crystal, space group, case, functional, remark, result
ordered In0.75Al0.25As, #215, "boron-for-indium substitution (B_In), atomically ordered alloy, growth limit most favourable to defect formation, boron and indium chemical potentials of -0.24 and -0.72 eV, respectively, measured from the elements", r2SCAN+rVV10 with HSE06 band edges, not checked against measurements, "formation energy (charge 0, Fermi level at VBM) 1.53 eV; formation energy for EF in the middle of the band gap 1.53 eV"
B-Ta2O5, -, "titanium in an interstitial position (Ti_i), chemical potentials referenced to the elemental phases", hybrid DFT (HSE06), a lower state may be missing; a hybrid suits this metal reservoir poorly; not checked against measurements, "formation energy (charge 0, Fermi level at VBM) 0.06 eV"
2H-WSe2, #194, "iron-for-tungsten substitution (Fe_W), under the most favourable growth conditions for the dopant, Δμ_Fe = -0.64 eV and Δμ_W = -1.46 eV relative to the elemental phases", r2SCAN+rVV10 with HSE06 band edges, not checked against measurements, "formation energy (charge +2, Fermi level at VBM) 1.74 eV; formation energy (charge +1, Fermi level at VBM) 1.54 eV; formation energy (charge 0, Fermi level at VBM) 1.87 eV; formation energy (charge -1, Fermi level at VBM) 2.64 eV; formation energy (charge -2, Fermi level at VBM) 3.92 eV; formation energy (charge -3, Fermi level at VBM) 5.41 eV"
corundum-type Ga2O3, -, "aluminum-for-gallium substitution (Al_Ga), under the most favourable growth conditions for the dopant, Δμ_Al = -3.27 eV and Δμ_Ga = -0.17 eV relative to the elemental phases", r2SCAN with HSE06 band edges + a polaron self-interaction correction, not checked against measurements, "formation energy (charge +1, Fermi level at VBM) -0.64 eV"
zinc-blende GeSi, F-43m, "La on Si's site, in the growth that favours it most, with chemical potentials relative to the elements of -2.26 eV for La and 0 eV for Si", r2SCAN with HSE06 band edges, not converged with the cell's size; not checked against measurements, "formation energy (charge +1, Fermi level at VBM) 3.77 eV; formation energy (charge 0, Fermi level at VBM) 4.23 eV; formation energy (charge -1, Fermi level at VBM) 4.83 eV; formation energy for EF in the middle of the band gap 4.23 eV"
wurtzite AlN, #186, "iron in an interstitial position (Fe_i), dopant-favourable growth limit, μ_Fe − μ_Fe(elemental) = 0 eV", r2SCAN with HSE06 band edges, a lower state may be missing; not checked against measurements, "formation energy (charge +2, Fermi level at VBM) 0.74 eV; formation energy (charge +1, Fermi level at VBM) 3.15 eV; formation energy (charge 0, Fermi level at VBM) 6.93 eV; formation energy (charge -1, Fermi level at VBM) 12.43 eV; formation energy (charge -2, Fermi level at VBM) 18.42 eV; formation energy for EF in the middle of the band gap 5.95 eV"
YAl3N4, Cm, "O on N's site, an ordered alloy, on the 2a site with 2 Al + 2 Y neighbours at a mean 1.99 Å, in the growth that favours it most, with chemical potentials relative to the elements of -5.49 eV for O and -2.46 eV for N", r2SCAN with HSE06 band edges, a lower state may be missing; the host itself is unstable; the chemical potentials are unsure; not checked against measurements, "formation energy (charge +1, Fermi level at VBM) -2.52 eV; formation energy (charge -1, Fermi level at VBM) 4.62 eV; formation energy for EF in the middle of the band gap -0.66 eV"
4H-SiC, #186, "barium-for-silicon substitution (Ba_Si), 2a site, 4-fold coordinated by C, average neighbour distance 1.88 Å, at the chemical potentials giving the lowest formation energy, μ_Ba = -0.53 eV and μ_Si = -0.52 eV referenced to the elements", r2SCAN with HSE06 band edges, not converged with the cell's size; not checked against measurements, "formation energy (charge +2, Fermi level at VBM) 7.15 eV; formation energy (charge +1, Fermi level at VBM) 7.93 eV; formation energy (charge 0, Fermi level at VBM) 9.16 eV; formation energy (charge -1, Fermi level at VBM) 10.81 eV; formation energy (charge -2, Fermi level at VBM) 12.89 eV; formation energy for EF in the middle of the band gap 9.16 eV"
diamond cubic Si, -, "palladium in an interstitial position (Pd_i), dopant-favourable growth limit, μ_Pd − μ_Pd(elemental) = -1.02 eV", r2SCAN with HSE06 band edges, a lower state may be missing; the defect may not keep this charge in a larger cell; not checked against measurements, "formation energy (charge +1, Fermi level at VBM) 1.89 eV"
β-MoSi2, #180, "bismuth-for-silicon substitution (Bi_Si), under the most favourable growth conditions for the dopant, Δμ_Bi = 0 eV and Δμ_Si = -0.49 eV relative to the elemental phases", r2SCAN with HSE06 band edges + a hydrogenic model with r2SCAN's band mass, an unsure finite-size correction; not checked against measurements, "formation energy (charge 0, Fermi level at VBM) 4.60 eV"
cubic Sc2O3, -, "fluorine-for-oxygen substitution (F_O), under the most favourable growth conditions for the dopant, Δμ_F = -5.81 eV and Δμ_O = -6.43 eV relative to the elemental phases", r2SCAN with HSE06 band edges, not checked against measurements, "formation energy (charge +1, Fermi level at VBM) -4.42 eV; formation energy (charge -1, Fermi level at VBM) 6.10 eV; formation energy for EF in the middle of the band gap -1.57 eV"
alpha-GeTe, #160, "ruthenium-for-germanium substitution (Ru_Ge), under the most favourable growth conditions for the dopant, Δμ_Ru = -1.07 eV and Δμ_Ge = 0 eV relative to the elemental phases", r2SCAN+rVV10 with HSE06 band edges, the defect may not keep this charge in a larger cell; not checked against measurements, "formation energy (charge +3, Fermi level at VBM) 2.92 eV; formation energy (charge +2, Fermi level at VBM) 2.44 eV; formation energy (charge +1, Fermi level at VBM) 2.15 eV"
zinc-blende InAs, F-43m, "Ba on In's site, in the growth that favours it most, with chemical potentials relative to the elements of -2.63 eV for Ba and -0.55 eV for In", r2SCAN+rVV10 with HSE06 band edges, not converged with the cell's size; not checked against measurements, "formation energy (charge +1, Fermi level at VBM) 2.34 eV; formation energy (charge 0, Fermi level at VBM) 2.55 eV; formation energy (charge -1, Fermi level at VBM) 3.47 eV; formation energy for EF in the middle of the band gap 2.55 eV"
ordered Ga0.125Al0.875N, #8, "carbon-for-aluminum substitution (C_Al), at the 4b lattice site of an ordered alloy, with 4 nitrogen neighbours averaging 1.89 Å from the site, grown to favour this defect most, with carbon at a chemical potential of 0 eV and aluminum at -2.23 eV, taking the pure elements as zero", r2SCAN with HSE06 band edges, not checked against measurements, "formation energy (charge +1, Fermi level at VBM) 2.10 eV; formation energy (charge 0, Fermi level at VBM) 5.78 eV; formation energy (charge -1, Fermi level at VBM) 9.92 eV; formation energy for EF in the middle of the band gap 4.72 eV"
ordered Hf0.5Zr0.5O2, #2, "erbium-for-hafnium substitution (Er_Hf), atomically ordered alloy, growth limit most favourable to defect formation, erbium and hafnium chemical potentials of -8.1 and -9.21 eV, respectively, measured from the elements", r2SCAN with HSE06 band edges, the guest's 4f shell is frozen; not checked against measurements, "formation energy (charge +1, Fermi level at VBM) 1.21 eV; formation energy (charge -1, Fermi level at VBM) 2.62 eV; formation energy for EF in the middle of the band gap -0.07 eV"
diamond-cubic Ge, -, "molybdenum in an interstitial position (Mo_i), dopant-favourable growth limit, μ_Mo − μ_Mo(elemental) = -0.43 eV", r2SCAN with HSE06 band edges, an unsure finite-size correction; a lower state may be missing; not checked against measurements, "formation energy (charge +1, Fermi level at VBM) 3.98 eV; formation energy (charge 0, Fermi level at VBM) 4.35 eV; formation energy (charge -1, Fermi level at VBM) 5.32 eV; formation energy (charge -2, Fermi level at VBM) 6.62 eV; formation energy for EF in the middle of the band gap 4.35 eV"
ZrO2, Pca21, "Mo on Zr's site, in the growth that favours it most, with chemical potentials relative to the elements of 0 eV for Mo and -4.85 eV for Zr", r2SCAN with HSE06 band edges, not checked against measurements, "formation energy (charge -4, Fermi level at VBM) 19.94 eV; formation energy for EF in the middle of the band gap 0.82 eV"
rutile SnO2, #136, "iron in an interstitial position (Fe_i), dopant-favourable growth limit, μ_Fe − μ_Fe(elemental) = -0.11 eV", r2SCAN with HSE06 band edges, a lower state may be missing; not checked against measurements, "formation energy (charge +2, Fermi level at VBM) -3.21 eV"
alpha-As2Te3, -, "yttrium-for-arsenic substitution (Y_As), Wyckoff 4i, first shell of 3 Te, mean neighbour distance 2.67 Å, at the chemical-potential limit most favourable to the defect (Y: -4.33 eV, As: 0 eV, zero = pure element)", r2SCAN+rVV10 with HSE06 band edges, a lower state may be missing; not checked against measurements, "formation energy (charge 0, Fermi level at VBM) 0.73 eV; formation energy for EF in the middle of the band gap 0.73 eV"
alpha-quartz GeO2, P3121, "Mg on Ge's site, in the growth that favours it most, with chemical potentials relative to the elements of -5.38 eV for Mg and -3.08 eV for Ge", r2SCAN with HSE06 band edges, an unsure finite-size correction; not checked against measurements, "formation energy (charge +4, Fermi level at VBM) -1.59 eV"
wurtzite InN, #186, "phosphorus-for-nitrogen substitution (P_N), Δμ_P = -1.29 eV, Δμ_N = -0.2 eV, relative to the elemental phases", r2SCAN with HSE06 band edges, an unsure finite-size correction; the defect may not keep this charge in a larger cell; not checked against measurements, "formation energy (charge +1, Fermi level at VBM) 1.82 eV"
monoclinic As2Se3, P21/c, "Si on Se's site, on the 4e site with 2 As neighbours at a mean 2.43 Å, with the pure elements as reservoirs", hybrid DFT (HSE06), not checked against measurements, "formation energy (charge -2, Fermi level at VBM) 4.37 eV"
alpha-Si3N4, -, "iron in an interstitial position (Fe_i), chemical potentials referenced to the elemental phases", hybrid DFT (HSE06), a lower state may be missing; a hybrid suits this metal reservoir poorly; not checked against measurements, "formation energy (charge -4, Fermi level at VBM) 25.28 eV"
hafnon (HfSiO4), -, "ruthenium-for-hafnium substitution (Ru_Hf), under the most favourable growth conditions for the dopant, Δμ_Ru = -1.39 eV and Δμ_Hf = -9.45 eV relative to the elemental phases", r2SCAN with HSE06 band edges, not checked against measurements, "formation energy (charge +2, Fermi level at VBM) 0.64 eV; formation energy (charge +1, Fermi level at VBM) 1.35 eV; formation energy (charge 0, Fermi level at VBM) 3.09 eV; formation energy (charge -1, Fermi level at VBM) 6.04 eV; formation energy (charge -2, Fermi level at VBM) 10.95 eV; formation energy (charge -3, Fermi level at VBM) 17.49 eV"